DFT results

Within optB86b-vdW, the (110) face of Sc5Ir4Pd (space group P4/mmm, #123) (d_slab = 8.9 Å) (remark: doubtful) is found to have a density of states within about 0.2 eV of the Fermi level of 0.624 states/eV per atom.
The (10-10) face of tantalum hemicarbide (space group P-31m, #162) (d_slab = 12.4 Å) was studied in r²SCAN, where its density of states within about 0.2 eV of the Fermi level equals 0.488 states/eV per atom.
The (100) face of Co2Cu5 (space group C2/m, #12) (d_slab = 8.2 Å) was studied in LDA, where its density of states within about 0.2 eV of the Fermi level equals 0.771 states/eV per atom, its spin polarisation near the Fermi level equals -57.74 % and its largest spin moment on one atom equals 1.550 μB.
Within v2-sregTM, the (10-10) face of Zr2N (space group P-3m1, #164) (d_slab = 11.3 Å) is found to have a density of states within about 0.2 eV of the Fermi level of 1.066 states/eV per atom.
The (11-20) face of La2Ni3Ge (space group P-6m2, #187) (d_slab = 4.1 Å) was studied in r²SCAN, where its density of states within about 0.2 eV of the Fermi level equals 0.831 states/eV per atom.
Within vdW-DF3-opt2, V4WIr5 (space group P4/mmm, #123) is found to have a density of states within about 0.2 eV of the Fermi level of 0.975 states/eV per atom.
The (100) face of PdAg5 (space group Cmmm, #65) (d_slab = 4.0 Å) was studied in HSE (remark: doubtful), where its density of states within about 0.2 eV of the Fermi level equals 0.282 states/eV per atom.
Within r²SCAN, a (010) slab of MoRuNi (~8 Å thick, indexed on the ordered crystal's axes) is found to have a density of states within about 0.2 eV of the Fermi level of 1.032 states/eV per atom.
Within r²SCAN, the (001) surface of PbNbF6 (space group Fm-3m) (8.8 Å film) (remark: doubtful: a missing or small moment may come from starting with too little spin, or none) is found to have a density of states within about 0.2 eV of the Fermi level of 1.282 states/eV per atom.
Within HSE, Fe5Pt4Pd (space group P4/mmm, #123) is found to have a density of states within about 0.2 eV of the Fermi level of 0.417 states/eV per atom, a spin polarisation near the Fermi level of -50.57 % and a largest spin moment on one atom of 3.490 μB.
Within HSE, ScAgZn2 (space group Fm-3m, #225) is found to have a density of states within about 0.2 eV of the Fermi level of 0.305 states/eV per atom and a mean Fermi velocity of 7.107 10⁵ m/s.
Within LDA (VWN), plutonium tribromide (space group Cmcm, #63) (remark: doubtful) is found to have a density of states within about 0.2 eV of the Fermi level of 2.833 states/eV per atom and a spin polarisation near the Fermi level of 100 %.
Within GGA-PBEsol, the (001) face of Ti2VC2 (space group C2/m, #12) (d_slab = 22.1 Å) is found to have a density of states within about 0.2 eV of the Fermi level of 0.677 states/eV per atom.
The (110) surface of YZrZn2 (space group Fm-3m) (7.2 Å film) was studied in BEEF-vdW, where its density of states within about 0.2 eV of the Fermi level equals 1.102 states/eV per atom.
The (010) surface of ScZr2In3 (space group Cmmm) (13.3 Å film) was studied in HSE, where its density of states within about 0.2 eV of the Fermi level equals 0.870 states/eV per atom.
Within r²SCAN, the (100) face of Ag2CuSnSe4 (space group I-4, #82) (d_slab = 5.9 Å) is found to have a density of states within about 0.2 eV of the Fermi level of 0.461 states/eV per atom.